{"compound": "ferroelectric lithium tantalate", "space_group": "R3c, no. 161", "system": "substitutional yttrium on the lithium site (Y(Li))", "method": "r2SCAN", "yttrium Bader net charge at a total defect charge of +2 [e]": 2.23}
{"compound": "YF3(010) facet", "system": "top Y atom (originally bonded to 8 F) carrying 3 Cl (the surface has 3 F fewer), 1.66 nm² surface cell", "method": "r²SCAN+rVV10", "Bader charge on Y [e]": 2.37, "combined Bader charge of the ligands [e]": -2.23, "outward displacement of the Y atom [Å]": 0.01, "minimum Y-surface bond length [Å]": 2.25, "number of bonds still linking the Y atom to the surface": 6}
{"compound": "zinc-blende AlP", "space_group": "F-43m", "system": "Y on Al's site", "method": "r2SCAN", "yttrium Bader net charge at a total defect charge of 0 [e]": 1.82}